- Mn3YB2 in P6/mmm, hexagonal: r2SCAN meta-GGA nearest neighbours (Mn–B) 2.17 Å, nearest neighbours (Y–B) 3.02 Å
- PuCaKCl6 in P-31c, trigonal: r2SCAN+U magnetisation 0.20 T